DFT results

orthorhombic La1 N2 Ti1(102) slab (space group Pmmn) by r2SCAN → surface energy γ 1.37 J m-2
tetragonal Cu2 Hf1 Rh1(112) slab (space group I4/mmm) by r2SCAN → surface energy γ 1.90 J m-2
hexagonal Fe3 Mn1 Nb2(11-23) slab (space group P63/mmc) by r2SCAN → surface energy γ 2.69 J m-2
rhombohedral Cu6 Ga1 Pd12(01-12) slab (space group R-3) by r2SCAN → surface energy γ 1.67 J m-2
rhombohedral N3 O2 Zr8(0001) slab (space group R-3m) by r2SCAN → surface energy γ 1.87 J m-2
orthorhombic Al1 Fe1 Hf1(001) slab (space group Cmcm) by r2SCAN → surface energy γ 2.08 J m-2
HfIrCu (space group Cmcm), (112) surface by r2SCAN → surface energy γ 2.12 J m-2
hexagonal Rh2 Si1 Y1(10-12) slab (space group P63/mmc) by r²SCAN+rVV10 → surface energy γ 2.10 J m-2
cubic Gd1 In1 Pt4(311) slab (space group F-43m) by r2SCAN → surface energy γ 1.46 J m-2
Zr3TiTa8N16 (space group Amm2), (100) surface by r2SCAN → surface energy γ 1.14 J m-2
triclinic ordered Ba1.5Sr0.5CaWO6(110) slab (space group P1) by r2SCAN → surface energy γ 1.16 J m-2
tetragonal Na1 Rb1 S1(101) slab (space group P4/nmm) by r2SCAN → surface energy γ 0.33 J m-2
cubic Al7 Cu16 Zr6(331) slab (space group Fm-3m) by r2SCAN → surface energy γ 2.08 J m-2
monoclinic F56 Hg1 I8 Xe7(100) slab (space group C2/m) by r²SCAN+rVV10 → surface energy γ 0.24 J m-2
rutile TaO2 (space group P42/mnm), (001) surface by r2SCAN → surface energy γ 1.42 J m-2
orthorhombic Cs2 O4 W1(013) slab (space group Pnma) by r²SCAN+rVV10 → surface energy γ 0.33 J m-2